We ran anisotropic Eliashberg theory in r²SCAN on pyrite-type CuSe2 and found that its superconducting temperature by anisotropic Eliashberg theory in r2SCAN, with any correction for spin-orbit coupling is 2.1 K. When tetragonal Al2GaMoNb4 (space group I4/mcm) (spin-orbit: if heavy) is calculated with anisotropic Eliashberg theory in r²SCAN, the superconducting temperature by anisotropic Eliashberg theory in r2SCAN, with any correction for spin-orbit coupling is 8.7 K.